cubic cobalt dioxide (space group Pa-3, #205); r2SCAN; largest atomic moment: 0.34 μB; magnetisation: 0.49 T; size of the spin polarisation at Fermi level: 89 %; lead of parallel spins over the best other order: 26 meV per magnetic atom
monoclinic AlCr2Ge3 (space group C2, #5); r2SCAN; largest atomic moment: 2.49 μB; magnetisation: 0.00 T; size of the spin polarisation at Fermi level: 0.00 %
orthorhombic Pd3Fe (space group Pmmn, #59); r2SCAN; largest atomic moment: 3.54 μB; magnetisation: 0.86 T; size of the spin polarisation at Fermi level: 32 %; lead of parallel spins over the best other order: 98 meV per magnetic atom [lab value: Pd3Fe (AuCu3 type, Pm-3m): ordered moment 2.73 μB (for Fe, literature value, atomic order possibly incomplete); Pd3Fe (Cu3Au type, Pm-3m): saturation moment per atom 1.06 μB (300 K)]
monoclinic KNa2CaFe2P3O12 (space group C2/c, #15); r2SCAN+U; largest atomic moment: 3.41 μB; magnetisation: 0.00 T; lead of parallel spins over the best other order: -3 meV per magnetic atom
tetragonal Au4TiZr2 (space group I4mm, #107); r2SCAN; largest atomic moment: 0.78 μB; magnetisation: 0.02 T; size of the spin polarisation at Fermi level: 11 %; lead of parallel spins over the best other order: -21.7 meV per magnetic atom
GdYH2O2 (space group P-4m2); r2SCAN; largest atomic moment: 6.86 μB; magnetisation: 0.00 T; lead of parallel spins over the best other order: -3 meV per magnetic atom
tetragonal NiFe2 (space group I4/mmm, #139); r2SCAN; largest atomic moment: 2.95 μB; magnetisation: 2.21 T; size of the spin polarisation at Fermi level: 75 %; lead of parallel spins over the best other order: 55 meV per magnetic atom
triclinic Co8K5S10 (space group P1, #1); r2SCAN; largest atomic moment: 2.18 μB; magnetisation: 0.12 T; lead of parallel spins over the best other order: -87 meV per magnetic atom
cubic WLiAs (space group F-43m, #216); r2SCAN+rVV10; largest atomic moment: 0.90 μB; magnetisation: 0.33 T; size of the spin polarisation at Fermi level: 81 %; lead of parallel spins over the best other order: 80 meV per magnetic atom
L12 PtNi3 (space group Pm-3m, #221); r2SCAN; largest atomic moment: 0.91 μB; magnetisation: 0.70 T; size of the spin polarisation at Fermi level: 76 %; lead of parallel spins over the best other order: 83 meV per magnetic atom [lab value: saturation moment per atom 0.38 μB (Cu3Au type (L1_2), ordered, annealed, ordered; extrapolated to 0 K)]
Li2Ni3Co3TiO9 (space group P31m); r2SCAN; largest atomic moment: 2.51 μB; magnetisation: 0.22 T; lead of parallel spins over the best other order: -73 meV per magnetic atom
Co3Ni4Zn (space group I4/mmm); r2SCAN; largest atomic moment: 2.06 μB; magnetisation: 1.08 T; size of the spin polarisation at Fermi level: 55 %; lead of parallel spins over the best other order: 92 meV per magnetic atom
orthorhombic MoLaO3 (space group Pnma, #62); r2SCAN+U; largest atomic moment: 1.67 μB; magnetisation: 0.00 T; lead of parallel spins over the best other order: -89 meV per magnetic atom
orthorhombic TiLiO2 (space group Pmmn, #59); r2SCAN; largest atomic moment: 0.47 μB; magnetisation: 0.00 T; size of the spin polarisation at Fermi level: 0.00 %; lead of parallel spins over the best other order: -4 meV per magnetic atom
PbVO3 (space group I4/m); r2SCAN+U; largest atomic moment: 0.71 μB; magnetisation: 0.00 T; lead of parallel spins over the best other order: -15 meV per magnetic atom
trigonal Rh7Os8Li6 (space group P-3m1, #164); r2SCAN (remark: the magnetic order is undecided); largest atomic moment: 0.38 μB; magnetisation: 0.01 T; size of the spin polarisation at Fermi level: 3 %; lead of parallel spins over the best other order: -3 meV per magnetic atom
triclinic NiMgP2O7 (space group P1, #1); r2SCAN+U (remark: the magnetic order is undecided); largest atomic moment: 1.73 μB; magnetisation: 0.07 T; lead of parallel spins over the best other order: 0.0 meV per magnetic atom
cubic PtNb6As (space group Pm-3, #200); r2SCAN+rVV10 (remark: the magnetic order is undecided); largest atomic moment: 0.16 μB; magnetisation: 0.12 T; size of the spin polarisation at Fermi level: 11 %; lead of parallel spins over the best other order: 2 meV per magnetic atom
MgZr4C5 (space group I4/m); r2SCAN (remark: the magnetic order is undecided); largest atomic moment: 0.12 μB; magnetisation: 0.03 T; size of the spin polarisation at Fermi level: 8 %; lead of parallel spins over the best other order: 2 meV per magnetic atom
rhombohedral Zr2H3S2 (space group R3m, #160); r2SCAN (remark: the magnetic order is undecided); largest atomic moment: 0.05 μB; magnetisation: 0.04 T; size of the spin polarisation at Fermi level: 14 %; lead of parallel spins over the best other order: 1 meV per magnetic atom
monoclinic TiNiNa2O4 (space group C2/c, #15); r2SCAN+U; largest atomic moment: 1.68 μB; magnetisation: 0.00 T; lead of parallel spins over the best other order: -2 meV per magnetic atom
orthorhombic rhodium vanadate (space group Imma, #74); r2SCAN+U; largest atomic moment: 0.78 μB; magnetisation: 0.00 T; size of the spin polarisation at Fermi level: 0.00 %
cubic Co4B6O13 (space group I-43m, #217); r2SCAN+U; largest atomic moment: 2.52 μB; magnetisation: 0.00 T; lead of parallel spins over the best other order: -13 meV per magnetic atom
tetragonal CuMn (space group P4/nmm, #129); r2SCAN; largest atomic moment: 3.72 μB; magnetisation: 0.00 T; size of the spin polarisation at Fermi level: 0.00 %; lead of parallel spins over the best other order: -249 meV per magnetic atom
MgTaN2 (space group P63/mmc); r2SCAN (remark: the magnetic order is undecided); largest atomic moment: 0.25 μB; magnetisation: 0.20 T; size of the spin polarisation at Fermi level: 61 %; lead of parallel spins over the best other order: 0.0 meV per magnetic atom
HfV(BO3)2 (space group R-3); r2SCAN+U; largest atomic moment: 2.33 μB; magnetisation: 0.00 T; lead of parallel spins over the best other order: -3 meV per magnetic atom
orthorhombic manganese silicon nitride (space group Pna21, #33); r2SCAN; largest atomic moment: 3.87 μB; magnetisation: 0.00 T; lead of parallel spins over the best other order: -264 meV per magnetic atom
orthorhombic NiFe5B2 (space group Amm2, #38); r2SCAN; largest atomic moment: 3.01 μB; magnetisation: 2.00 T; size of the spin polarisation at Fermi level: 53 %; lead of parallel spins over the best other order: 13.3 meV per magnetic atom
brownmillerite-type Fe2Sr2O5 (space group Ima2, #46); r2SCAN; largest atomic moment: 3.76 μB; magnetisation: 0.00 T; lead of parallel spins over the best other order: -302 meV per magnetic atom [lab value: Fe2Sr2O5 (Pnma): ordered moment 4.5 μB (for Fe, 77 K)]
tetragonal CaLiO (space group P4/mmm, #123); r2SCAN (remark: the magnetic order is undecided); largest atomic moment: 0.08 μB; magnetisation: 0.19 T; size of the spin polarisation at Fermi level: 30 %
rhombohedral V3Si2N6 (space group R3m, #160); r2SCAN (remark: the magnetic order is undecided); largest atomic moment: 0.15 μB; magnetisation: 0.06 T; size of the spin polarisation at Fermi level: 46 %; lead of parallel spins over the best other order: 0.0 meV per magnetic atom
tetragonal CmScRh2 (space group P4/mmm, #123); r2SCAN; largest atomic moment: 6.78 μB; magnetisation: 0.00 T; size of the spin polarisation at Fermi level: 0.00 %; lead of parallel spins over the best other order: -12 meV per magnetic atom